DFT results

crystal	space group	system	method	result
CaTeO3	Pnma	-	r²SCAN	ε_∞ (r2SCAN) 3.77
GeNCl	Pmmn	-	r2SCAN+D4	formation energy from the elements -0.34 eV per atom
Ti5Ru7Sb3	R3m	-	r2SCAN, from the Fermi surface	⟨ħω_p⟩ 1.35 eV
Ca2Sn2S3I2	P-3m1	-	rev-vdW-DF2	formation energy from the elements -1.25 eV per atom
Na2Ni2GeSi	P4mm	-	GGA-PBEsol	formation energy from the elements -0.22 eV per atom
Lu2RhIr	P4/mmm	-	isotropic Eliashberg theory in PBEsol	T_c (isotropic Migdal–Eliashberg) 0.0 K
Bi2Sb2Te3	R-3m	temperature: 300	scattering in proportion to the density of states in r2SCAN with spin-orbit coupling	undoped Seebeck coefficient at room temperature (scattering rate proportional to the DOS) 142 μV K⁻¹
CaReH6	P-4m2	-	the learned potential PET-MAD, at its own relaxed structure and not DFT's	V_0 (MLIP-relaxed structure) 8.10 Å^3/atom; formation energy ΔE_f with structures relaxed and evaluated by a machine-learned interatomic potential -0.134 eV per atom; MLIP energy above competing phases (MLIP-relaxed structures) 187 meV per atom
SbCl3	R3c	-	PBE+D3	effective hole mass m_h* along the direction of largest mass 0.78 m0; DOS effective mass m_d* for holes 0.69 m0; vertical energy spacing from the valence band edge to the next band below 1.04 eV; minimum splitting between the top two valence bands near the VBM 0.83 eV; heavier-to-lighter carrier mean effective mass ratio 1.33; average effective mass of the heavier carrier 0.97 m0
ThZn4	I4/mmm	-	r²SCAN	ρ(300 K) for 8 nm × 8 nm wire from r2SCAN 35.4 μΩ-cm
AgBrF4	I4/mcm	-	DD-r2SCANH with spin-orbit coupling	calculated electronic band gap 4.52 eV
HfNiH3	Cmcm	-	r²SCAN	net magnetization 0.00 Bohr magnetons per atom